{"formula": "Cl deposited randomly on bcc W(110) to an areal density of 4.4 atoms nm⁻² and annealed", "case": "mean of 2 samples, 114 Å² surface cell", "xc": "r2SCAN meta-GGA", "mean W-Cl bond length at the interface with the substrate, added-atom bonds only [Å]": 2.56}